Simulation summary

crystal & case & theory & remark & standard free energy change ΔG° at 25 °C [kJ mol⁻¹] \\
\hline
aqueous conversion of [Cr(C2H4NO2)(OH)(H2O)3]⁺ (octahedral, quartet, ligand bound by 1 amine N and 1 carboxyl O) to [Cr(C2H5NO2)(OH)2(H2O)3]⁺ (octahedral, quartet, ligand bound by 1 carboxyl O, protonated at amine N) & balanced by liquid water; ligand, in any protonation state: glycinate & ωB97M-V/SMD//B3LYP-D4 with no outer waters & not checked against measurements & 29.6 \\
the aqueous conversion of [Ti(C2H5NO2)(OH)(H2O)4]²⁺ (octahedral, doublet, ligand bound by 1 carboxyl O, protonated at amine N) to [Ti(C2H4NO2)(H2O)4]²⁺ (octahedral, doublet, ligand bound by 1 amine N and 1 carboxyl O) & balanced by liquid water; ligand, in any protonation state: glycinate & ωB97M-V/SMD//B3LYP-D4 with no outer waters & not checked against measurements & 17.5 \\
the aqueous conversion of [Ba(C2HO4)(H2O)7]⁺ (tricapped trigonal prismatic, singlet, ligand bound by 2 carboxyl O, protonated at carboxyl O) to [Ba(C2HO4)(H2O)8]⁺ (tricapped trigonal prismatic, singlet, ligand bound by 1 carboxyl O, protonated at carboxyl O) & balanced by liquid water; ligand, in any protonation state: oxalate & PBE0-D3(BJ)/SMD//B3LYP-D4 with no outer waters & not checked against measurements & 19.6 \\
aqueous conversion of [Ce(C7H4O3)(H2O)6]⁺ (square antiprismatic, doublet, ligand bound by 1 carboxyl O and 1 phenolic O) to [Ce(C7H4O3)(H2O)7]⁺ (capped square antiprismatic, doublet, ligand bound by 1 carboxyl O and 1 phenolic O) & balanced by liquid water; ligand, in any protonation state: salicylate & ωB97M-V/SMD//B3LYP-D4 with no outer waters & not checked against measurements & 5.6 \\
aqueous conversion of [Hf(C5H7O2)2(OH)2(H2O)] (pentagonal bipyramidal, singlet, ligand bound by 4 carbonyl O) to [Hf(C5H7O2)2(OH)2] (octahedral, singlet, ligand bound by 4 carbonyl O) & balanced by liquid water; ligand, in any protonation state: acetylacetonate & PBE0-D3(BJ)/SMD//B3LYP-D4 with no outer waters & not checked against measurements & -23.0 \\
aqueous conversion of [Ru(C2H7NO)(OH)(H2O)4]⁺ (octahedral, singlet, ligand bound by 1 amine N, protonated at alcohol O) to [Ru(C2H6NO)(H2O)4]⁺ (octahedral, singlet, ligand bound by 1 alcohol O and 1 amine N) & balanced by liquid water; ligand, in any protonation state: ethanolamine & ωB97M-V/SMD//B3LYP-D4 with no outer waters & not checked against measurements & -9.8 \\
aqueous conversion of [Ca(NH2OH)(OH)(H2O)6]⁺ (dodecahedral, singlet, ligand bound by 1 amine N, protonated at O on N) to [Ca(NH2OH)(OH)(H2O)4]⁺ (octahedral, singlet, ligand bound by 1 amine N, protonated at O on N) & balanced by liquid water; ligand, in any protonation state: hydroxylamine & ωB97M-V/SMD//B3LYP-D4 with no outer waters & not checked against measurements & -8.2 \\
aqueous conversion of [WO(C3H2O4)(OH)(H2O)2] (distorted octahedral, doublet, ligand bound by 2 carboxyl O) to [WO(C3H2O4)(OH)(H2O)] (trigonal bipyramidal, doublet, ligand bound by 2 carboxyl O) & balanced by liquid water; ligand, in any protonation state: malonate & PBE0-D3(BJ)/SMD//B3LYP-D4 with no outer waters & not checked against measurements & 12.1 \\